When the (100) surface of MgCoGe (P4/nmm) (9.6 Å film) is calculated with HISS (remark: doubtful: it includes the strain energy of another functional's geometry), the surface energy σ is 1.73 J/m2.
We ran DFT-PBEsol on the (100) surface of Ba2Bi (I4/mmm) (7.8 Å film) and found that its surface energy σ is 0.47 J/m2.
When the (100) surface plane of cadmium mercury telluride (Cd₅HgTe₆) (C2, no. 5) (20.7-Å-thick slab) is calculated with WC (remark: doubtful: it includes the strain energy of another functional's geometry), the surface energy σ is 0.32 J/m2.
When the (110) surface plane of Nb-Au compound Nb₃Au₂ (I4/mmm, no. 139) (9.5-Å-thick slab) is calculated with HISS (remark: doubtful: it includes the strain energy of another functional's geometry), the surface energy σ is 1.97 J/m2.
We ran BEEF-vdW on the (100) surface plane of Ta-Co compound TaCo₃ (I4/mmm, no. 139) (3.6-Å-thick slab) (remark: doubtful: it includes the strain energy of another functional's geometry) and found that its surface energy σ is 2.78 J/m2.
When a (100)-oriented Cd₂Zn₃S₄Se surface (Imm2, no. 44) (5.9-Å-thick slab) is calculated with DFT-PBEsol, the surface energy σ is 0.48 J/m2.
We ran DFT-r2SCAN on the (100) surface plane of Sr-Mg-Zn-Ga compound SrMgZnGa₂ (I-4m2, no. 119) (4.4-Å-thick slab) and found that its surface energy σ is 0.85 J/m2.
When the (010) surface of Ga6P5Sb (Cm) (5.9 Å film) is calculated with r2SCAN+rVV10, the surface energy σ is 1.11 J/m2.
When a (101)-oriented La₂Sc₄Ge₃O₂ surface (I4/mmm, no. 139) (12.6-Å-thick slab) is calculated with HSE12s (remark: doubtful: it includes the strain energy of another functional's geometry), the surface energy σ is 1.21 J/m2.
We ran DFT-HSE06 on the (110) surface of ScTiCu4Al2 (I41/amd) (8.6 Å film) (remark: doubtful: it includes the strain energy of another functional's geometry) and found that its surface energy σ is 1.80 J/m2.
We ran DFT-HSE06 on the (100) surface plane of thallium indium bromide (Tl₄InBr₅) (I4/m, no. 87) (5.2-Å-thick slab) and found that its surface energy σ is 0.10 J/m2.
When the (001) surface plane of Au-Cu-In compound AuCuIn (I4/mmm, no. 139) (13.6-Å-thick slab) is calculated with r2SCAN+SOC (remark: doubtful: it includes the strain energy of another functional's geometry), the surface energy σ is 0.79 J/m2.
We ran DFT-PBEsol on a (100)-oriented UOSe surface (P4/nmm, no. 129) (3.8-Å-thick slab) and found that its surface energy σ is 0.61 J/m2.
We ran DFT-r2SCAN on the (110) surface plane of thallium copper tin selenide (Tl₂Cu₂SnSe₄) (Fmm2, no. 42) (16.0-Å-thick slab) (remark: doubtful: the cells may differ in a second way, such as a distortion that only some of them made, so their differences needn't come from the stated change) and found that its surface energy σ is 0.16 J/m2.
When the (100) surface plane of strontium scandium arsenide (SrScAs) (P4/nmm, no. 129) (10.6-Å-thick slab) is calculated with DFT-r2SCAN, the surface energy σ is 0.84 J/m2.
We ran optB88-vdW on the (110) surface of Ti4TaAl5 (P2/m) (5.2 Å film) (remark: doubtful: it includes the strain energy of another functional's geometry) and found that its surface energy σ is 2.12 J/m2.